Q: What does r2SCAN on r2SCAN+rVV10 geometries give for the reaction Si-O + H2 → Si-H + H-O of one molecule with one Si-O bond in borophosphosilicate glass with three B and two P to 14 Si (modelled as Si28B6P4O75) (at one 1.62 Å bond picked as typical, with the attacked Si bonded to 4 O, and the leaving O to 2 Si at an angle of 136° to the bond) (remark: not checked against measurements; the glass is a bond-switching model)?
A: The pre-reactive complex energy relative to the separated reactants (free molecule and empty glass) is 0.28 eV.

Task: estimate the rev-vdW-DF2 on r2SCAN+rVV10 geometries result for the reaction Si-N + H2 → Si-H + H-N of one molecule with one Si-N bond in amorphous Si3N4 (at one 1.74 Å bond picked as typical, with the attacked Si bonded to 4 N, and the leaving N to 3 Si at angles of 109° and 130° to the bond) (remark: not checked against measurements; a learned potential made the glass).
Answer: pre-reactive complex energy relative to the separated reactants (free molecule and empty glass) 0.70 eV

Q: What does r2SCAN on r2SCAN+rVV10 geometries give for the reaction Si-CH3 + NH3 → Si-NH2 + CH4 of one molecule with one Si-CH3 bond in hydrogenated amorphous silicon carbonitride (SiCN:H) with 39% H (modelled as Si36N22C28H54) (at one 1.85 Å bond picked for a low product, with the attacked Si bonded to 2 N and 2 C, and the leaving C to 3 H and 1 Si at angles of 108°, 110° and 114° to the bond) (remark: not checked against measurements; the glass is a bond-switching model)?
A: The pre-reactive complex energy relative to the separated reactants (free molecule and empty glass) is -0.10 eV.

Task: estimate the r2SCAN+rVV10 result for the reaction B-C + H2 → B-H + H-C of one molecule with one B-C bond in amorphous SiBCN (hydrogen content 8 at.%, cell composition Si28B24N54C8H10) (at one 1.72 Å bond picked for a low transition state, with the attacked B bonded to 1 N and 2 C, and the leaving C to 4 B at angles of 87°, 109° and 119° to the bond) (remark: not checked against measurements; the glass is a bond-switching model; this glass's gap and easiest reactions may be those of defects).
Answer: pre-reactive complex energy relative to the separated reactants (free molecule and empty glass) -0.16 eV

Task: estimate the rev-vdW-DF2 on r2SCAN+rVV10 geometries result for the reaction Si-O + HCl → Si-Cl + H-O of one molecule with one Si-O bond in carbon-doped oxide (SiCOH) with two CH3 for every three Si (amorphous Si27C18O45H54 model) (at one 1.65 Å bond picked for a low transition state, with the attacked Si bonded to 3 O and 1 C, and the leaving O to 2 Si at an angle of 127° to the bond) (remark: not checked against measurements; the glass is a bond-switching model).
Answer: pre-reactive complex energy relative to the separated reactants (free molecule and empty glass) -0.15 eV

Task: estimate the r2SCAN on r2SCAN+rVV10 geometries result for the reaction Si-F + HF → Si-F + HF of one molecule with one Si-F bond in amorphous Si36F8O68 representing fluorosilicate glass (SiOF) with 7 at.% F (at one 1.58 Å bond picked for a low transition state, with the attacked Si bonded to F at 1.58, O at 1.60, O at 1.61 and O at 1.61 Å, and the leaving F to Si at 1.58 Å, the 1st of 2 such) (remark: not checked against measurements; the glass is a bond-switching model).
Answer: pre-reactive complex energy relative to the separated reactants (free molecule and empty glass) -0.33 eV

Task: estimate the r2SCAN on r2SCAN+rVV10 geometries result for the reaction Si-O + NH3 → Si-NH2 + H-O of one molecule with one Si-O bond in amorphous SiO2 with one OH group per six Si atoms (Si36O75H6 model) (at one 1.61 Å bond picked as typical, with the attacked Si bonded to 4 O, and the leaving O to 2 Si at an angle of 156° to the bond) (remark: not checked against measurements; the glass is a bond-switching model).
Answer: pre-reactive complex energy relative to the separated reactants (free molecule and empty glass) -0.11 eV

Task: estimate the r2SCAN on r2SCAN+rVV10 geometries result for the reaction Si-O + HF → Si-F + H-O of one molecule with one Si-O bond in organosilicate glass (SiCOH) with one methyl group to three Si (modelled as Si30C10O55H30) (at one 1.64 Å bond picked for a low transition state, with the attacked Si bonded to 3 O and 1 C, and the leaving O to 2 Si at an angle of 124° to the bond) (remark: not checked against measurements; the glass is a bond-switching model).
Answer: pre-reactive complex energy relative to the separated reactants (free molecule and empty glass) -0.32 eV

Task: estimate the r2SCAN on r2SCAN+rVV10 geometries result for the reaction Si-O + HF → Si-F + H-O of one molecule with one Si-O bond in amorphous SiOCN (hydrogen content 11 at.%, cell composition Si40O40N18C10H14) (at one 1.63 Å bond picked as typical, with the attacked Si bonded to 2 O, 1 N and 1 C, and the leaving O to 2 Si at an angle of 126° to the bond) (remark: not checked against measurements; the glass is a bond-switching model).
Answer: pre-reactive complex energy relative to the separated reactants (free molecule and empty glass) -0.63 eV

Q: What does rev-vdW-DF2 on r2SCAN+rVV10 geometries give for the reaction Si-H + HBr → Si-Br + H2 of one molecule with one Si-H bond in SiN:H (amorphous, H content 20 at.%, model Si44N62H26) (at one 1.48 Å bond picked for a low transition state, with the attacked Si bonded to H at 1.48, N at 1.72, N at 1.73 and N at 1.75 Å, and the leaving H to 1 Si) (remark: not checked against measurements; the glass is a bond-switching model)?
A: The pre-reactive complex energy relative to the separated reactants (free molecule and empty glass) is -0.74 eV.

Q: What does rev-vdW-DF2 on r2SCAN+rVV10 geometries give for the reaction Si-O + HCl → Si-Cl + H-O of one molecule with one Si-O bond in hydrogen-free a-SiOC containing 9 at.% carbon (Si42C10O64 cell) (at one 1.63 Å bond picked as typical, with the attacked Si bonded to 4 O, and the leaving O to 2 Si at an angle of 134° to the bond) (remark: not checked against measurements; the glass is a bond-switching model)?
A: The pre-reactive complex energy relative to the separated reactants (free molecule and empty glass) is 1.02 eV.

Task: estimate the r2SCAN on r2SCAN+rVV10 geometries result for the reaction Si-N + HBr → Si-Br + H-N of one molecule with one Si-N bond in amorphous Si2N2O (at one 1.87 Å bond picked for a low product, with the attacked Si bonded to 1 O and 3 N, and the leaving N to 3 Si at angles of 89° and 153° to the bond) (remark: not checked against measurements; a learned potential made the glass).
Answer: pre-reactive complex energy relative to the separated reactants (free molecule and empty glass) 0.86 eV